- Al(iPrAMD)I2 adsorbate on (110)-oriented CoAl with a mixed Al–Co outermost layer, iPr-amd: N,N'-diisopropylacetamidinate: rev-vdW-DF2 (remark: an adsorbate has partly split) d_max(Al-N) within the adsorbate 1.94 Å, d_max(C-N) within the adsorbate 1.46 Å, d_max(Al-I) within the adsorbate 3.10 Å
- WSi₂, step edge parallel to [33̄1] between (110) terraces, C11b structure, unreconstructed, one layer high, from the vicinal (3 2 -3) surface with terraces 5.7 Å wide: r2SCAN+rVV10 on rescaled PBEsol geometries (remark: such dipoles came out smaller than the few measured ones) dipole moment per step-edge period μ_step (positive for a work function decrease) -0.153 D
- 2H-WS2 (space group P63/mmc), interstitial H, 2H polytype, at the measured lattice, charge +1, D3h symmetry, local vibrational mode: the 3rd highest of 3, mostly of atoms other than the defect's H, in a phonon gap: RPBE (remark: its lab check passed, but had no case like this) harmonic vibrational frequency 199 1/cm
- 2H-MoS2 (space group P63/mmc), interstitial H, 2H polytype, at the measured lattice, charge 0, Cs symmetry, local vibrational mode: the 2nd highest of 3, a bend or wag of H across its bond to S: PBEsol harmonic vibrational frequency 537 1/cm